DFT results

Within DFT (PBE), Mn2ZnAl in P4/mmm is found to have an electronic density of states near the Fermi level (within about 0.2 eV) of 0.682 states/eV per atom, a Fermi-surface average of vF of 3.718 10⁵ m/s, a near-EF spin polarization of -47.48 % and a largest single-site spin moment (m_max) of 2.548 Bohr magnetons.
Sn3Si2C3 in Pm (at the lattice parameters of Ge3Si2C3) was studied in PBE+SOC, where its electronic density of states near the Fermi level (within about 0.2 eV) equals 0.073 states/eV per atom.
Within DFT (PBEsol), TaTi4C5 in R-3m is found to have an electronic density of states near the Fermi level (within about 0.2 eV) of 0.226 states/eV per atom.
CsCl-type HfCo was studied in PW91 (remark: not the ground state), where its electronic density of states near the Fermi level (within about 0.2 eV) equals 1.066 states/eV per atom, its Fermi-surface average of vF equals 3.775 10⁵ m/s and its near-EF spin polarization equals -13.32 %.
Within DFT (LDA), VRu in Pm-3m (at the lattice parameters of VFe) is found to have an electronic density of states near the Fermi level (within about 0.2 eV) of 1.235 states/eV per atom and a Fermi-surface average of vF of 3.930 10⁵ m/s.
Within DFT (PBEsol), MoVS4 in P-6m2 (+1.5% (0001) biaxial strain) is found to have an electronic density of states near the Fermi level (within about 0.2 eV) of 0.351 states/eV per atom, a near-EF spin polarization of -38.58 % and a largest single-site spin moment (m_max) of 0.772 Bohr magnetons.
AlWN2 in Imm2 (at the lattice parameters of VWN2) was studied in LAK, where its electronic density of states near the Fermi level (within about 0.2 eV) equals 0.279 states/eV per atom and its Fermi-surface average of vF equals 4.204 10⁵ m/s.
Within DFT (LDA), WZrS2Te2 in P-6m2 is found to have an electronic density of states near the Fermi level (within about 0.2 eV) of 0.546 states/eV per atom.
CdZnNI in R3m (at the lattice parameters of MgZnNI) was studied in DFT (LDA), where its electronic density of states near the Fermi level (within about 0.2 eV) equals 0.147 states/eV per atom.
TaMn2Al in Fm-3m was studied in DFT (PBE), where its electronic density of states near the Fermi level (within about 0.2 eV) equals 0.780 states/eV per atom, its Fermi-surface average of vF equals 2.215 10⁵ m/s, its near-EF spin polarization equals -96.93 % and its largest single-site spin moment (m_max) equals 1.146 Bohr magnetons.
TaCoNiSi2 in I-4m2 (on the lattice of HfCoNiSi2) was studied in DFT (PBEsol), where its electronic density of states near the Fermi level (within about 0.2 eV) equals 0.634 states/eV per atom, its near-EF spin polarization equals -9.52 %, its largest single-site spin moment (m_max) equals 0.482 Bohr magnetons, its direction-averaged Drude plasma frequency equals 3.638 eV, its in-plane Drude plasma frequency equals 3.233 eV and its c-axis Drude plasma frequency equals 4.337 eV.
Within LDA (VWN), Ga2CCl2 in P-3m1 is found to have an electronic density of states near the Fermi level (within about 0.2 eV) of 0.119 states/eV per atom.
Within DFT (r2SCAN), Sr2TiNbO6 in P4/mmm (on the lattice of Sr2ZrNbO6) is found to have an electronic density of states near the Fermi level (within about 0.2 eV) of 0.237 states/eV per atom.
Within TPSS, Sn2SiC in Cm is found to have an electronic density of states near the Fermi level (within about 0.2 eV) of 0.161 states/eV per atom.
Within optB86b-vdW, a two-dimensional crystal of Sn2WCrS8 (biaxially strained in plane by +3%) (remark: doubtful: the average over energy may be far from the value at the Fermi level itself, and can even change the other way) is found to have an electronic density of states near the Fermi level (within about 0.2 eV) of 0.398 states/eV per atom.
Within DFT (PBE), HfTiCN in R3m is found to have an electronic density of states near the Fermi level (within about 0.2 eV) of 0.308 states/eV per atom and a Fermi-surface average of vF of 6.371 10⁵ m/s.